Computed values

We ran TPSS on neutral interstitial nitrogen (N_i) in orthorhombic Ti2VMo5N4 (space group Pmm2) (supercell of 24 atoms) and found that its DOS near EF (about ±0.4 eV) is 0.532 states/eV per atom.

We ran LDA on Mo2Ga2C (space group P63/mmc) and found that its DOS near EF (about ±0.4 eV) is 0.429 states/eV per atom.

We ran HSE03 on a boron substitutional on sulfur (B_S) (6-fold site) in hexagonal V3S4 (space group P6_3/m) (site fraction 1/16) and found that its DOS near EF (about ±0.4 eV) is 0.325 states/eV per atom.

We ran r2SCAN+D3(BJ)-ATM on a neutral germanium vacancy defect (Vac_Ge) (10-fold site) in orthorhombic Ti5Ge3 (space group Fmmm) (supercell of 32 atoms) and found that its DOS near EF (about ±0.4 eV) is 1.028 states/eV per atom.

When Ni substituting for V (7-fold site) in V5S4 (space group I4/m) (1 in 15) is calculated with BLYP, the DOS near EF (about ±0.4 eV) is 0.629 states/eV per atom.

When C substituting for N (next to 1 Mo and 5 Ta) in Ta3MoN4 (space group P2/m) (1 in 16) is calculated with HSE06, the DOS near EF (about ±0.4 eV) is 0.270 states/eV per atom.

We ran PBEsol on a cobalt substitutional on ruthenium (Co_Ru) in WC-type RuB (site fraction 1/18) and found that its DOS near EF (about ±0.4 eV) is 0.325 states/eV per atom.

We ran M06-SX on a neutral silicon antisite on the zinc site (Si_Zn) in tetragonal LaZnAl2Si (space group I4mm) (supercell of 25 atoms) and found that its DOS near EF (about ±0.4 eV) is 0.287 states/eV per atom.

When a neutral zinc antisite on the scandium site (Zn_Sc) in cubic MgScCuZn (space group F-43m) (supercell of 32 atoms) is calculated with HSE06, the DOS near EF (about ±0.4 eV) is 0.426 states/eV per atom.

When a neutral Ni vacancy (site 3 of 3) in Y4Ni3Bi8 (space group P-4m2) (30-atom cell) is calculated with HSE06, the DOS near EF (about ±0.4 eV) is 0.461 states/eV per atom.

We ran r2SCAN on a neutral silver antisite on the antimony site (Ag_Sb) in cubic Ag4BiSb (space group F-43m) (supercell of 48 atoms) and found that its DOS near EF (about ±0.4 eV) is 0.387 states/eV per atom.

When hexagonal Ni2Ge (space group P6_3/mmc) is calculated with HSE06 (remark: doubtful: the cells may be in different spin or electronic states, so their differences needn't come from the stated change), the DOS near EF (about ±0.4 eV) is 0.386 states/eV per atom.

When a neutral antimony antisite on the platinum site (Sb_Pt) in half-Heusler YbPtSb (supercell of 24 atoms) is calculated with HISS, the DOS near EF (about ±0.4 eV) is 0.478 states/eV per atom.

We ran vdW-DF-cx on Ni substituting for Co in La3Co2Sn7 (space group P2/m) (1 in 4) and found that its DOS near EF (about ±0.4 eV) is 0.597 states/eV per atom.

When a neutral Bi-on-Ti antisite (14-fold site) in Ti3Bi (space group C2) (32-atom cell) is calculated with HSE06, the DOS near EF (about ±0.4 eV) is 0.609 states/eV per atom.

We ran HISS on a neutral Mo-on-Sn antisite (9-fold site) in MoSn5 (space group I4/mcm) (24-atom cell) and found that its DOS near EF (about ±0.4 eV) is 0.331 states/eV per atom.

When monoclinic Ta5MoMn2Ga4C4 (space group Cm) (well-separated dopants) is calculated with r2SCAN, the DOS near EF (about ±0.4 eV) is 0.352 states/eV per atom, the spin polarization ratio near the Fermi energy is -20.57 %, the total magnetic moment per cell is 10.62 μ_B and the maximum site-projected spin moment is 2.985 μ_B.

We ran GAM on an aluminum substitutional on nickel (Al_Ni) in tetragonal MoRu2Ni (space group P4/mmm) (site fraction 1/8) and found that its DOS near EF (about ±0.4 eV) is 0.936 states/eV per atom.

When a vanadium substitutional on silicon in tetragonal Ta2Si (space group I4/mcm) (site fraction 1/8) is calculated with HSE06, the DOS near EF (about ±0.4 eV) is 0.468 states/eV per atom.

When tetragonal Pt9Cu2In (space group P4/mmm) is calculated with PBEsol, the DOS near EF (about ±0.4 eV) is 0.831 states/eV per atom.

When a neutral Pt-on-Sn antisite in LuPtSn (space group P31m) (27-atom cell) is calculated with SOGGA11, the DOS near EF (about ±0.4 eV) is 0.455 states/eV per atom.

When a lead substitutional on silicon (Pb_Si) in tetragonal SrAgCuSi2 (space group I-4m2) (site fraction 1/10) is calculated with r2SCAN+rVV10+SOC, the DOS near EF (about ±0.4 eV) is 0.317 states/eV per atom.

When a neutral scandium vacancy defect (Vac_Sc) in cubic ScPdNi4 (space group F-43m) (supercell of 24 atoms) is calculated with HSE06, the DOS near EF (about ±0.4 eV) is 0.716 states/eV per atom.

When a germanium substitutional on carbon (Ge_C) (site 1 of 8) in monoclinic NbSi3C4 (space group Pm) (site fraction 1/16) is calculated with mBEEF, the DOS near EF (about ±0.4 eV) is 0.190 states/eV per atom.